First-principles data

Ga2Si2O7 (space group P21/c) by r2SCAN -> minimum matching area on Si(001) within 2% lattice mismatch 207 Å², ε_misfit on Si(001) (best simple lattice match) 6.7 %
LiSr2ReN4 (space group P21/m) by r²SCAN+rVV10 -> minimum matching area on Si(001) within 2% lattice mismatch 89 Å², ε_misfit on Si(001) (best simple lattice match) 5.0 %